DFT results

amorphous InGaZnO4 (cooled at 3 K/ps), O atom (bonded to 1 Ga and 3 Zn; 2.80 Å from the defect) at an O vacancy holding one H (charge -1; as H on metal; the missing O was bonded to 2 In, 1 Ga and 1 Zn; nearest metals Zn at 1.7 Å, Ga at 1.7 Å, In at 2.0 Å, In at 2.3 Å and Zn at 3.2 Å) / r2SCAN (remark: not checked against measurements; a learned potential made the glass; it may ionize in a larger cell; metals trap two of the electrons, and in HSE06 such forms are almost never as stable as charge +1; without the cell's charged background, about 0.2 eV higher per unit of positive charge; with the core hole its sign may differ) / initial-state O 1s core-level shift (CLS) from the mean O binding energy in the defect-free film: 0.15 eV / initial-state chemical shift of the O 1s XPS binding energy from the same atom's defect-free value: -0.03 eV